When V<sub>2</sub>RuGa (Immm, No. 71) is calculated with r2SCAN, the electrons per atom (filled shells, V 3d) is 3.9, the band centre from the Fermi level (filled shells, V 3d) is -1.65 eV, the electrons per atom (filled shells, Ru 4d) is 7.4, the band centre from the Fermi level (filled shells, Ru 4d) is -2.96 eV, the electrons per atom (filled shells, Ga 4s) is 1.1 and the band centre from the Fermi level (filled shells, Ga 4s) is -7.58 eV.

When Ba<sub>2</sub>AgZnN (P2<sub>1</sub>/m, No. 11) is calculated with r2SCAN+rVV10, the electrons per atom (filled shells, N 2p) is 4.7 and the band centre from the Fermi level (filled shells, N 2p) is -2.21 eV.

We ran r2SCAN on Zr5Cu4Zn (P4/mmm) and found that its electrons per atom (filled shells, Zr 4d) is 3.3, its band centre from the Fermi level (filled shells, Zr 4d) is -1.91 eV, its electrons per atom (filled shells, Cu 3d) is 9.6, its band centre from the Fermi level (filled shells, Cu 3d) is -3.33 eV, its electrons per atom (filled shells, Zn 3d) is 9.9 and its band centre from the Fermi level (filled shells, Zn 3d) is -7.25 eV.

We ran r2SCAN+rVV10 on RbCuZrTe₃ (P2₁/m) and found that its electrons per atom (filled shells, Rb 4p) is 6.0, its band centre from the valence band top (filled shells, Rb 4p) is -11.96 eV, its electrons per atom (filled shells, Cu 3d) is 9.8, its band centre from the valence band top (filled shells, Cu 3d) is -2.69 eV, its electrons per atom (filled shells, Zr 4d) is 2.8 and its electrons per atom (filled shells, Te 5s) is 1.8.